Computed values

substitutionally Br-doped w-CdS (P6_3mc), Br on 6.25% of the S sites, 1.2×10²¹ cm⁻³, neutral dopant repeated periodically, cell clamped at the dopant-free r2SCAN+rVV10 lattice, SO coupling ignored by LAK on r²SCAN geometries (remark: the same calculation in HSE06 missed its lab check) -> Fermi level above the valence band edge 3.202 eV, rise of the absorption edge 1.436 eV, optical effective mass of the electrons 0.517 m_e, unscreened plasma energy 1.82 eV
Zr-doped GaN (P63mc, 2.78% of Ga sites substituted, 1.2×10²¹ cm⁻³), periodically doped with neutral impurities, r2SCAN cell parameters from before doping, excluding SOC by TASK on r²SCAN geometries (remark: the same calculation in HSE06 missed its lab check) -> Fermi level above the valence band edge 4.318 eV, rise of the absorption edge 1.523 eV, optical effective mass of the electrons 0.470 m_e, unscreened plasma energy 1.89 eV
BAs:Si (F-43m, [Si] = 1.1×10²¹ cm⁻³, 3.12% of the B sublattice), periodically doped with neutral impurities, r2SCAN cell parameters from before doping, excluding SOC by TASK on r²SCAN geometries (remark: the same calculation in HSE06 missed its lab check) -> Fermi level above the valence band edge 1.803 eV, optical effective mass of the electrons 0.354 m_e, unscreened plasma energy 2.11 eV
Cl-doped MgZnO$_2$ (Pmc2₁) with 1.56% of the O sites replaced by Cl (6.6×10²⁰ cm⁻³), ordered alloy, periodic array of neutral dopants, site beside 2 Mg and 2 Zn, at the undoped r2SCAN lattice, site symmetry m, no spin-orbit coupling by TASK on r²SCAN geometries (remark: the same calculation in HSE06 missed its lab check; another form is close in energy, and other methods may prefer it) -> Fermi level above the valence band edge 4.433 eV, rise of the absorption edge 0.660 eV, optical effective mass of the electrons 0.462 m_e, unscreened plasma energy 1.41 eV
ZnO:Br (P6₃mc) with [Br] = 5.9×10²⁰ cm⁻³ (1.39% of O sites), periodically doped with neutral impurities, r2SCAN cell parameters from before doping, excluding SOC by r2SCAN (remark: the same calculation in HSE06 missed its lab check) -> Fermi level above the valence band edge 2.107 eV, rise of the absorption edge 0.962 eV, optical effective mass of the electrons 0.395 m_e, unscreened plasma energy 1.43 eV
crystalline Si$_3$Ge (P-4m2) with 3.8×10²⁰ cm⁻³ of Bi impurities at 1.04% Si-site occupancy, ordered-alloy crystal, periodically repeated neutral dopant, C2v site next to 2 Si and 2 Ge, fixed undoped r2SCAN cell, no spin–orbit coupling by r2SCAN (remark: the same calculation in HSE06 missed its lab check; another form is close in energy, and other methods may prefer it; the sampled k-points may miss some valleys) -> Fermi level above the valence band edge 0.826 eV, optical effective mass of the electrons 0.447 m_e, unscreened plasma energy 1.08 eV
MgZnO$_2$, Pmc2₁ phase, with 6.25% of Mg replaced by Ga (1.3 × 10^21 cm^-3), chemically ordered alloy, periodic neutral impurities, r2SCAN lattice of the undoped host, spin-orbit coupling neglected by TASK on r²SCAN geometries (remark: the same calculation in HSE06 missed its lab check) -> Fermi level above the valence band edge 4.557 eV, rise of the absorption edge 0.790 eV, optical effective mass of the electrons 0.519 m_e, unscreened plasma energy 1.88 eV
R3m-structured InGaZnO$_4$ with 7.7×10²⁰ Y atoms per cubic centimeter in place of 6.25% of its Zn atoms, ordered uncharged dopants in a crystal with separate gallium and zinc layers, r2SCAN-optimized lattice of the undoped material, spin-orbit effects ignored by LAK on r²SCAN geometries (remark: the same calculation in HSE06 missed its lab check) -> Fermi level above the valence band edge 3.024 eV, rise of the absorption edge 1.054 eV, optical effective mass of the electrons 0.398 m_e, unscreened plasma energy 1.63 eV
Cl-doped α-Ga$_2$O$_3$ (R-3c) with 2.08% of the O sites substituted (1.3×10²¹ cm⁻³), periodically doped with neutral impurities, r2SCAN cell parameters from before doping, excluding SOC by TASK on r²SCAN geometries (remark: the same calculation in HSE06 missed its lab check) -> Fermi level above the valence band edge 5.784 eV, optical effective mass of the electrons 0.449 m_e, unscreened plasma energy 1.99 eV
In2O3 (Ia-3) with Mo on 1.56% of the In sites (4.8×10²⁰ cm⁻³), periodic array of neutral dopants, site beside 6 O, at the undoped r2SCAN lattice, site symmetry -3, no spin-orbit coupling by TASK on r²SCAN geometries (remark: the same calculation in HSE06 missed its lab check; another form is close in energy, and other methods may prefer it; dopant states pin the Fermi level, so the carrier count is an estimate) -> Fermi level above the valence band edge 2.907 eV, rise of the absorption edge 0.240 eV
AlP (F-43m) with Se on 1.56% of the P sites (3.8×10²⁰ cm⁻³), periodic array of neutral dopants, at the undoped r2SCAN lattice, no spin-orbit coupling by r2SCAN (remark: the same calculation in HSE06 missed its lab check) -> Fermi level above the valence band edge 2.153 eV, optical effective mass of the electrons 0.385 m_e, unscreened plasma energy 1.17 eV
F-43m AlP host with germanium incorporated at 3.12% of the aluminum lattice positions (7.6×10²⁰ cm⁻³), periodically doped with neutral impurities, r2SCAN cell parameters from before doping, excluding SOC by LAK on r²SCAN geometries (remark: the same calculation in HSE06 missed its lab check; the band is ill-defined, so it's taken as rigid; dopant states pin the Fermi level, so the carrier count is an estimate) -> Fermi level above the valence band edge 2.527 eV
BP:Sn (F-43m, [Sn] = 2.7×10²¹ cm⁻³, 6.25% of the B sublattice), periodically doped with neutral impurities, r2SCAN cell parameters from before doping, excluding SOC by TASK on r²SCAN geometries (remark: the same calculation in HSE06 missed its lab check; the Fermi level is uncertain) -> Fermi level above the valence band edge 1.667 eV
fluorine-doped anatase TiO$_2$ (I41/amd), 3.12% O-site substitution, 1.8×10²¹ cm⁻³, periodically doped with neutral impurities, r2SCAN cell parameters from before doping, excluding SOC by TASK on r²SCAN geometries (remark: the same calculation in HSE06 missed its lab check) -> Fermi level above the valence band edge 3.581 eV, optical effective mass of the electrons 1.18 m_e, unscreened plasma energy 1.46 eV
InAlP$_2$ (P-4m2) with Te replacing 1.56% of the P atoms, i.e. 3.4×10²⁰ Te atoms per cm³, chemically ordered alloy, periodic neutral impurities, r2SCAN lattice of the undoped host, spin-orbit coupling neglected by TASK on r²SCAN geometries (remark: the same calculation in HSE06 missed its lab check; the sampled k-points may miss some valleys) -> Fermi level above the valence band edge 2.577 eV, optical effective mass of the electrons 0.507 m_e, unscreened plasma energy 0.962 eV